| compound | case | theory | remark | point-defect segregation energy from bulk NiSi2 (negative if exothermic) [eV] |
|---|---|---|---|---|
| diffusion of the Si self-interstitial along the coincidence interface of Si-terminated NiSi2(111) with Si-terminated 3C-SiC(111) | 9:13 supercell match, relative rotation 13.9°, with the strain (2.9% and 2.9%) applied to SiC | PBEsol | the same calculation in r2SCAN missed its lab check; an idealized interface; the defect's lowest form includes an antisite, and might come apart | -2.37 |
| diffusion of the Ni self-interstitial along the Σ5 (210)[001] symmetric tilt grain boundary in fluorite NiSi2 | - | RPBE | not checked against measurements | -2.29 |
| diffusion of the Ni vacancy along the coincidence interface of Si-terminated NiSi2(111) with Ti-terminated TiN(111) | 7:12 supercell match, relative rotation 10.9°, with the strain (-2.8% and -2.8%) applied to TiN | RPBE | the same calculation in r2SCAN missed its lab check; an idealized interface | -0.34 |